Calculated properties

DFT (r2SCAN) run on Zr₃C₂N, (101̄0)-oriented film, ≈8-Å-thick layer, film plane {211} in the underlying cubic frame finished: calculated band gap = 0.00 eV
DFT (r2SCAN) run on Cd₃Se₂Te (Cc, #9) finished: calculated band gap = 1.06 eV
HSEsol run on CdZn₄Se₄Te (Imm2, #44) finished: calculated band gap = 1.43 eV
hybrid DFT (HSE06) run on Pt₂Sn (I4/mmm, #139) finished: calculated band gap = 0.00 eV